Calculated properties

Compound; Symmetry; Theory; Result
SrYAl; Cmcm; r2SCAN meta-GGA; "interband ε_2 at 3 eV 5.8; interband ε_2 at 5 eV 4.4"
Mn2Ni3Ir3; Pmmm; r2SCAN meta-GGA; "interband ε_2 at 0.5 eV 140; interband ε_2 at 0.75 eV 78; interband ε_2 at 1 eV 58; interband ε_2 at 1.25 eV 44; interband ε_2 at 1.5 eV 37; interband ε_2 at 2 eV 33"